Computed values

1. CoIrMnSn in F-43m: optB88-vdW formation energy -0.1 eV per atom
2. In2B2PAs3 in Cm: DFT-LDA (remark: doubtful: it includes the strain energy of another functional's geometry) formation energy 0.2 eV per atom
3. PbS3Te2Zn4 in I4/mmm: MS-PBEl (remark: doubtful: it includes the strain energy of another functional's geometry) formation energy -0.2 eV per atom
4. C3Hf4Se in Cmmm: vdW-DF-C09 (remark: doubtful: it includes the strain energy of another functional's geometry) formation energy -1.0 eV per atom
5. Be2Cd5STe6 in Cm: DFT (PBEsol) formation energy -0.4 eV per atom
6. V4AuAlB2 in P-6m2: AM05 (remark: doubtful: it includes the strain energy of another functional's geometry) formation energy -0.3 eV per atom
7. C6H8FNO2 in P4_1: DFT-LDA (remark: doubtful: it includes the strain energy of another functional's geometry) formation energy -0.4 eV per atom
8. Ag4In3Sn3 in P2/c: r2SCAN meta-GGA formation energy 0.1 eV per atom
9. BiSc4Te3 in Pmmm: optB88-vdW (remark: doubtful: it includes the strain energy of another functional's geometry) formation energy -1.1 eV per atom
10. TeV3 in I-42m: AM05 (remark: doubtful: it includes the strain energy of another functional's geometry) formation energy 0.1 eV per atom
11. CuPbS3 in P2_1/m: vdW-DF-C09 (remark: doubtful: it includes the strain energy of another functional's geometry) formation energy -0.2 eV per atom
12. PbV2 in I4/mmm: r²SCAN-L formation energy 0.3 eV per atom
13. HfS in P6_3/mmc: SevenNet-0 (machine-learned potential) formation energy -1.4 eV per atom
14. Hg2STe3Zn2 in Pmmm: DFT (PBEsol) formation energy -0.1 eV per atom
15. Al2BiO8Sb in Immm: DFT (PBEsol) formation energy -2.0 eV per atom
16. HfNbS6Sn in Cm: TM (remark: doubtful: it includes the strain energy of another functional's geometry) formation energy -1.1 eV per atom
17. PtSbSe in Pmn2_1: HSE06 hybrid DFT (remark: doubtful: it includes the strain energy of another functional's geometry) formation energy -0.5 eV per atom
18. SnGeSe4 in P-42c: revTPSS formation energy -0.3 eV per atom
19. Cd2HfZrN4 in Imma, Imma order with 46% unlike pairs: DFT-LDA (remark: doubtful: it includes the strain energy of another functional's geometry) formation energy -1.3 eV per atom
20. WN in F-43m: MACE-MPA-0 (machine-learned potential) formation energy 0.1 eV per atom [measured: WN (phase not stated): formation enthalpy -24 kJ/mol, or -0.124 eV/atom]
21. Ba2HgNPt in P4/mmm: DFT-LDA formation energy -0.7 eV per atom
22. Hf2Se8TiZr in C2/m: DFT-LDA (remark: doubtful: it includes the strain energy of another functional's geometry) formation energy -1.2 eV per atom
23. CoMn3W2 in R-3m: r2SCAN meta-GGA (remark: doubtful: a missing or small moment may come from starting with too little spin, or none) formation energy 0.2 eV per atom
24. VWZr2C4 in R-3m: PET-MAD-S 1.6 (machine-learned potential) formation energy -0.6 eV per atom